At the TM level, FeCrTa2 (Fm-3m) (+1% (001) biaxial strain) shows a mean atomic volume of 14 Å^3/atom.
According to PET-MAD-S 1.6+D3(BJ) (machine-learned potential), Cs3FrBr4 (Cmmm) has a mean atomic volume of 49 Å^3/atom.
At the PET-OMat-S (machine-learned potential) level, CoPtIrTi (Pmmm) shows a mean atomic volume of 14 Å^3/atom.
According to BEEF-vdW, ZnZrSc4 (P4/mmm) has a mean atomic volume of 22 Å^3/atom.